First-principles data

| formula | case | functional | remark | result |
|---|---|---|---|---|
| polar orthorhombic (Pca21) Hf0.5Zr0.5O2 with Ti on 6.25% of the cation sites | (111) film at +3% biaxial strain, one quasi-random Hf15Zr15Ti2O64 cell | r²SCAN+rVV10 | - | mean Bader charge on Ti atoms 2.36 e; mean Bader charge on Hf atoms 2.73 e; mean Bader charge on Zr atoms 2.69 e; mean Bader charge on O atoms -1.34 e |
| vitreous SrTiO3 | reaction Sr-O + H2O → Sr-OH + H-O of one molecule with one Sr-O bond, single typical site, bond length 2.65 Å, first shell of target Sr: 7 O, of leaving O: 1 Ti and 3 Sr, angles to the bond at O: 101°, 116°, 125° | PBE0-D3(BJ) on r²SCAN+rVV10 geometries | a learned potential made the glass; a higher saddle may lie on the way | theoretical E_LUMO − E_HOMO at Γ for the TS cell 5.24 eV |